Calculated properties

Compound	Symmetry	System	Method	Remark	Result
reaction Ir(EtCp)(cod)* → Ir(EtCp)* + cod* on Ir(111) precovered with 5.0 O per nm²	-	1.61 nm² cell, cod: 1,5-cyclooctadiene	rev-vdW-DF2	this method missed its lab check on clean surfaces' barriers; the barrier may be too high, as the path starts above the reactants' lowest state; any barrier to entering the layer is left out; DFT didn't follow the whole path	apparent activation energy relative to the gas-phase reactant 0.29 eV
layered hexagonal (held flat) AlN with Zn on 6.25% of the cation sites and compensating vacancies on 2.08% of the N sites	-	stress-free, one quasi-random Al45Zn3N47 cell	LDA	not checked against measurements	E − E_wz 155.4 meV per formula unit
H_i defect in amorphous In-Ga oxide, cation ratio In:Ga = 1:2	-	sample #4 (180 atoms), Fermi level at the CBM, relative to ½H₂	HSE06	a learned potential made the glass; the activation energy is too high, to judge by measurements	E_f + E_m (lowest formation energy, long-range migration barrier), q = +1 0.52 eV
(101) surface of α-cristobalite SiO₂ with 4.9 Q³ silanols/nm²	-	band of the bend of OH bonded to Si (mixed with the Si-O stretch of OH bonded to Si; motion of the slab's own bonds; the higher in wavenumber of 2 such; one mode per cell) at the reacting site after the step O-HfCl3* + H2O → O-HfCl2(OH)* + HCl (earlier: HfCl4 binds at O-H and loses Cl as HCl), 1.6 nm² surface cell	rev-vdW-DF2	not checked against measurements; the product may have lower forms	integrated IR absorption intensity per cell, polarised along the surface normal 0.0 km/mol
Si(100)-(2×1):Cl with Cl–Si–Si–Cl dimers	-	C atom (in C2H6Ga; bonded to 3 H and Ga; one of 2 alike) of reacted GaMe3 (split into C2H6ClGa (with Cl from the slab, with no bond to the surface) and CH3 (on Si)), adsorbate coverage of 0.85 per nm²	r2SCAN+rVV10	other products may be lower	bonded C–H distance 1.09 Å; bonded C–Ga distance 1.94 Å; z − z(top heavy atom of the adsorbate-free surface) 2.7 Å
dissociative ionization of gaseous SiCl₂Br into SiCl₂ + Br⁺ + 2 e⁻ by electron impact	-	-	PBE0-D3(BJ)//ωB97X-D3(BJ)	not checked against measurements	E_th (thermochemical, 0 K) 14.08 eV
Al-Hf compound Al₃Hf	#139	V_Al, D0_22 phase, 2-fold Wyckoff position with site symmetry 4/mmm	r2SCAN + dilute-defect thermodynamics with r2SCAN vibrations	this method missed its lab check on diffusion in compounds	log10 of the equilibrium defect concentration per lattice site at 400 °C in the stoichiometric crystal -16.1; log10 of the equilibrium defect site fraction (per lattice site) at 400 °C, 0.2 at.% Al excess -19.3; log10 of the equilibrium defect site fraction (per lattice site) at 400 °C, 0.2 at.% Hf excess -14.7
gaseous ClO2	-	name: chlorine dioxide	ωB97M-V//ωB97X-D3(BJ)	-	ΔE_relax (cation, neutral geometry → cation geometry) -0.29 eV; energy change on structural relaxation of the anion after vertical electron attachment -0.39 eV
splitting of CH₂C(C)CCHCHC* into co-products CCHCHC* and CH₂CC* on the (0001) face of ruthenium	-	-	r2SCAN+rVV10//rev-vdW-DF2	the same calculation in rev-vdW-DF2 missed its lab check	activation energy from the adsorbed reactant 0.81 eV
Ta(NtBu)(NEt2)3 adsorbed on Mo(110), with half a layer of O in threefold hollows (2×1)	-	coverage 0.55 per nm², intact	rev-vdW-DF2	-	shortest Ta-O bond length between adsorbate and surface 2.30 Å
low-k organosilicate glass (SiCOH) with a 1:1 CH3:Si ratio (Si₂₂C₂₂O₃₃H₆₆ supercell)	-	one NH3 molecule, min.-energy site, 1 cell, d(center–nearest atom) = 2.37 Å in pristine glass, min. contact d(H···O) = 2.27 Å	rev-vdW-DF2 on r2SCAN+rVV10 geometries	not checked against measurements; the glass is a bond-switching model	E_sol (vs. free gas, < 0 if bound) -0.38 eV
beryllium- and germanium-codoped wurtzite AlN, with 16.7% and 16.7% of cation sites occupied, respectively	-	fully relaxed, single Al₃₂Be₈Ge₈N₄₈ SQS	r2SCAN+rVV10	-	crystal density 3.770 g/cm3; effective polar phonon frequency perpendicular to c 633 1/cm; c-axis effective polar phonon wavenumber 597 1/cm
4-formula-unit perovskite SrTiO₃ cell containing 1 Y and 1 Ta in place of Ti atoms	-	most favorable arrangement found, cell and ions relaxed, space group P1, referred to pseudo-cubic axes a ≤ b ≤ c	PBEsol on r2SCAN+rVV10 geometries	not checked against measurements	mean Z*_aa(Sr) 2.58 e; ⟨Z*_bb⟩ of Sr 2.51 e; mean Z*_cc(Sr) 2.54 e; mean Z*_aa(Ti) 5.80 e; ⟨Z*_bb⟩ of Ti 5.75 e; mean Z*_cc(Ti) 5.75 e
w-AlN:Yb with Yb at 4.17% of cation sites	-	fully relaxed, single Al₄₆Yb₂N₄₈ SQS	r2SCAN+rVV10	this method missed its lab check	ε_∞,⊥ 4.31; ε∞ (E ∥ c) 4.49
CO₂ dissociation to CO + O on Rh(111) with 9.9 preadsorbed CO per nm²	-	supercell area of 1.01 nm²	harmonic transition-state theory on optB88-vdW//rev-vdW-DF2	the same calculation in rev-vdW-DF2 missed its lab check on clean surfaces' barriers; the barrier may be too high, as the path starts above the reactants' lowest state	log₁₀ of the forward rate constant k_f (s⁻¹) at 200 °C -3.2; log₁₀ of the forward rate constant k_f (s⁻¹) at 300 °C -0.7; log₁₀ of the forward rate constant k_f (s⁻¹) at 400 °C 1.0; log10 of the reverse rate constant in s⁻¹ at 300 °C, per site at unit coverages 3.2; log10 of the reactive sticking probability at 300 °C, assuming no blocking by the layer -12.5
gaseous MoCpCl⁺	-	quartet, cation of: chloro(cyclopentadienyl)molybdenum	PBE0-D3(BJ)//ωB97X-D3(BJ)	the doublet is spin-contaminated, so the true gap may differ much	doublet–quartet electronic energy gap (E_D − E_Q) 0.55 eV